{"formula": "Ag2AuSn", "sg": "P3m1", "case": "+1.5% biaxial strain in the (0001) plane, other dimensions held", "xc": "vdW-DF-cx", "average Fermi velocity [10⁵ m/s]": 11.18, "energy difference ΔE with respect to the unstrained lattice [meV per atom]": 5.569, "average in-plane stress (σ_xx + σ_yy)/2 (tensile > 0) [GPa]": 2.742}